Simulation summary

compound, method, result
Al/Rh-terminated RhAl(110) with adsorbed CH3N(CH)CH3, rev-vdW-DF2, "d_min(C–Rh), adsorbate C to surface Rh 2.00 Å; longest C-N bond length in the adsorbate 1.47 Å"
c-CCHCHCHCH/Rh(211), rev-vdW-DF2, "d_min(C–Rh), adsorbate C to surface Rh 1.97 Å; longest C-C bond length in the adsorbate 1.47 Å; longest C-H bond length in the adsorbate 1.10 Å"